Q: What does GGA-PBEsol give for antipolar orthorhombic (Pbca) Hf0.75Zr0.25O2 with uncompensated vacancies on 3.12% of the O sites (stress-free, one quasi-random Hf24Zr8O62 cell) (remark: not checked against measurements)?
A: The theoretical band gap (counting any defect levels) is 1.46 eV.